Calculated properties

Task: estimate the DFT-r2SCAN result for Zr2Mo3Al (R-3m) (remark: doubtful).
Answer: ρ × λ (directional average) 9.360 10⁻¹⁶ Ω m²

Q: What does DFT-r2SCAN give for MoPt2 (Fd-3m)?
A: The ρ × λ (directional average) is 57.46 10⁻¹⁶ Ω m².

Task: estimate the DFT-PBEsol result for Ti2MoGa (P4/mmm).
Answer: ρ × λ (directional average) 11.75 10⁻¹⁶ Ω m², ρλ perpendicular to the c-axis 10.34 10⁻¹⁶ Ω m², ρ0 × λ (∥ c) 16.16 10⁻¹⁶ Ω m², VRH Poisson's ratio 0.324, speed of sound (longitudinal, polycrystalline) 5.778 km s⁻¹ and polycrystalline transverse sound velocity 2.947 km s⁻¹

Task: estimate the DFT-PBEsol result for Rh2ZnGe (P4/mmm).
Answer: ρ × λ (directional average) 13.78 10⁻¹⁶ Ω m², ρλ perpendicular to the c-axis 11.76 10⁻¹⁶ Ω m², ρ0 × λ (∥ c) 20.99 10⁻¹⁶ Ω m², VRH Poisson's ratio 0.373, speed of sound (longitudinal, polycrystalline) 5.135 km s⁻¹ and polycrystalline transverse sound velocity 2.309 km s⁻¹